Calculations on CF4 adsorbed on Pt(111) with rev-vdW-DF2 (remark: this method missed its lab check) yield a ΔE_ads (negative for stable adsorption) of -0.16 eV and a ΔE_form with HF, CH4 and H2 gases as the energy reference of 2.35 eV.

With RPBE//rev-vdW-DF2, we obtain for Si2H6(ads) on Rh(211) with an initial acetylacetonate coverage of 1.7 per nm² (1.78 nm² cell, acac: acetylacetonate) (remark: the same calculation in rev-vdW-DF2 missed its lab check on clean surfaces; it may split as it lands) a ΔE_ads (negative for stable adsorption) of 0.23 eV.

With RPBE//rev-vdW-DF2, we obtain for Cu(dmap)2 adsorbed on Al-terminated θ-CuAl2(001) precovered with 5.5 C2H5 per nm² (1.83 nm² cell, dmap: 1-dimethylamino-2-propoxide) (remark: the same calculation in rev-vdW-DF2 missed its lab check on clean surfaces; the surface itself rearranges; the layer rearranges into a higher form than its reference, and a lower one may exist; an adsorbed state may be short-lived; it may split as it lands) a ΔE_ads (negative for stable adsorption) of 3.01 eV.

Calculations on Ru(tmm)(CO)3 adsorbed on Al-terminated RuAl(100) precovered with 22.3 Ru per nm² (1.61 nm² cell, tmm: trimethylenemethane) with rev-vdW-DF2 (remark: this method missed its lab check on clean surfaces; an adsorbed state may be short-lived; it may split as it lands; the search may have missed a lower arrangement of the layer) yield a ΔE_ads (negative for stable adsorption) of -5.45 eV.

Calculations on CF2 over fluorinated c-Y2O3(111) (bixbyite, 9.3 F per nm²) (coverage 0.52 per nm², intact) with rev-vdW-DF2//r2SCAN+rVV10 (remark: not checked against measurements; one of several forms of this termination; at best metastable, as a reacted form is lower in r2SCAN+rVV10) yield a binding energy to the surface (negative if bound) of -1.59 eV.

Calculations on BF3 adsorbed on a free monolayer of WS2 (coverage 0.72 per nm², intact) with HSE06-D3//r2SCAN+rVV10 (remark: not checked against measurements) yield a binding energy to the surface (negative if bound) of -0.27 eV.

With r2SCAN+rVV10//rev-vdW-DF2, we obtain for SiHCl3 adsorbed on silicon-terminated RhSi(011) with the MnP structure (lattice axes b < a < c) and a precoverage of 20.2 Rh per nm² (1.58 nm² cell) (remark: the same calculation in rev-vdW-DF2 missed its lab check on clean surfaces; an adsorbed state may be short-lived; it may split as it lands) a ΔE_ads (negative for stable adsorption) of -1.08 eV and a change in adsorption energy relative to the clean surface (positive = weaker binding) of -0.53 eV.

Calculations on ScBr3 on the Al/Sc-terminated (111) surface of Al3Sc at an initial C2H5 coverage of 5.2 nm⁻² (1.16 nm² cell) with optB88-vdW//rev-vdW-DF2 (remark: the same calculation in rev-vdW-DF2 missed its lab check on clean surfaces) yield a ΔE_ads (negative for stable adsorption) of -1.51 eV.

Calculations on N2O adsorbed on Ru(0001) precovered with 9.8 CO per nm² (1.02 nm² cell) with RPBE//rev-vdW-DF2 (remark: the same calculation in rev-vdW-DF2 missed its lab check on clean surfaces) yield a ΔE_ads (negative for stable adsorption) of 0.11 eV.

With ωB97M-V//r2SCAN+rVV10, we obtain for SiH2(NHtBu)2 adsorbed on GaN(0001), with OH on three in four of the top Ga atoms and H2O on the rest (coverage 0.95 per nm², intact) (remark: not checked against measurements; the slab has an unscreened polarization field; the surface is metastable, as it has a lower form) a binding energy to the surface (negative if bound) of -0.90 eV.

With RPBE-D3//r2SCAN+rVV10, we obtain for TaCl5 adsorbed on bare β-Si3N4(0001) (coverage 0.67 per nm², intact) (remark: not checked against measurements; partly dissociated, with a bond stretched by over 18%; the surface is metastable, as it has a lower form) a binding energy to the surface (negative if bound) of -3.94 eV.

Calculations on Zr(NMe2)4 adsorbed on bare TiN(111), ending in Ti (coverage 0.68 per nm², intact) with r2SCAN+rVV10 (remark: this method missed its lab check; the slab's magnetism is unchecked; the slab's magnetism is probably much exaggerated; at best metastable, as a reacted form is lower in r2SCAN+rVV10) yield a binding energy to the surface (negative if bound) of -3.54 eV.

With RPBE//rev-vdW-DF2, we obtain for CH3 adsorbed on Si-terminated NbSi2(10-12) precovered with 6.5 Br per nm² (1.53 nm² cell) (remark: the same calculation in rev-vdW-DF2 missed its lab check on clean surfaces; the surface itself rearranges) a ΔE_ads (negative for stable adsorption) of -1.34 eV and a change in adsorption energy relative to the clean surface (positive = weaker binding) of 0.69 eV.

With r2SCAN+rVV10, we obtain for hexafluoroacetylacetone (enol) adsorbed on fluorinated rutile TiO2(110), with 5.2 terminal F and 5.2 bridging F per nm² (coverage 0.87 per nm², intact) (remark: not checked against measurements; depends on the slab's thickness; the surface is metastable, as it has a lower form) a binding energy to the surface (negative if bound) of -0.60 eV.

Calculations on SF6 adsorbed on bare hexagonal La2O3(0001) (coverage 0.83 per nm², intact) with HSE06-D3//r2SCAN+rVV10 (remark: not checked against measurements; at best metastable, as a reacted form is lower in r2SCAN+rVV10) yield a binding energy to the surface (negative if bound) of -0.34 eV.

With ωB97M-V//r2SCAN+rVV10, we obtain for GaMe3 adsorbed on bare tetragonal SrTiO3(001), TiO2-ended (coverage 0.83 per nm², intact) (remark: not checked against measurements; the real surface's reconstruction is left out) a binding energy to the surface (negative if bound) of -1.55 eV.

With r2SCAN+rVV10//rev-vdW-DF2, we obtain for CH3OH adsorbed on Mo(321) with a precoverage of 3.6 N(CH3)2 nm⁻² (1.11 nm² cell) (remark: the same calculation in rev-vdW-DF2 missed its lab check on clean surfaces) a ΔE_ads (negative for stable adsorption) of -0.50 eV and a change in adsorption energy relative to the clean surface (positive = weaker binding) of 0.69 eV.

Calculations on Cl2 adsorbed on aminated monoclinic HfO2(001), with 3.8 bridging NH2 and 3.8 bridging OH per nm² (coverage 0.95 per nm², intact) with RPBE-D3//r2SCAN+rVV10 (remark: not checked against measurements; the surface is metastable, as it has a lower form; at best metastable, as a reacted form is lower in r2SCAN+rVV10; a bond of the surface opens) yield a binding energy to the surface (negative if bound) of -0.56 eV.

With RPBE-D3//r2SCAN+rVV10, we obtain for ZnEt2 adsorbed on GaAs(100)-(2×2), ending in As-S pairs (coverage 0.78 per nm², intact) (remark: not checked against measurements; at best metastable, as a reacted form is lower in r2SCAN+rVV10) a binding energy to the surface (negative if bound) of -0.82 eV.

Calculations on Al(C2H5)3 on the Al/Co-terminated (110) surface of CoAl at an initial CO coverage of 4.4 nm⁻² (0.91 nm² cell) with optB88-vdW//rev-vdW-DF2 (remark: the same calculation in rev-vdW-DF2 missed its lab check on clean surfaces; a bond is so stretched that an adsorbate may be little more than its pieces; a pose with a barely broken bond is lower; an adsorbed state may be short-lived; it may split as it lands) yield a ΔE_ads (negative for stable adsorption) of -1.48 eV and a change in adsorption energy relative to the clean surface (positive = weaker binding) of 0.19 eV.

Calculations on hydroxylated β-Ga2O3(010) (5.8 terminal + 5.8 bridging OH per nm²) with adsorbed SiH2I2 (coverage 0.73 per nm², intact) with rev-vdW-DF2//r2SCAN+rVV10 (remark: not checked against measurements; at best metastable, as a reacted form is lower in r2SCAN+rVV10) yield a binding energy to the surface (negative if bound) of -0.56 eV.

Calculations on SiBr4 on a distorted clean cubic TaN(100) surface (coverage 0.65 per nm², intact) with r2SCAN+rVV10 (remark: this method missed its lab check; partly dissociated, with a bond stretched by over 18%; the thin slab distorts; the surface is metastable, as it has a lower form; at best metastable, as a reacted form is lower in r2SCAN+rVV10) yield a binding energy to the surface (negative if bound) of -4.74 eV.

Calculations on SiH3(NiPr2) on the (101) surface of α-cristobalite SiO2 carrying 4.9 F atoms per nm² (coverage 0.61 per nm², intact) with r2SCAN+rVV10 (remark: not checked against measurements) yield a binding energy to the surface (negative if bound) of -0.48 eV.

Calculations on DMA/NiO(100), bare surface (coverage 0.73 per nm², intact) with rev-vdW-DF2//r2SCAN+rVV10 (remark: not checked against measurements; no Hubbard U) yield a binding energy to the surface (negative if bound) of -1.24 eV.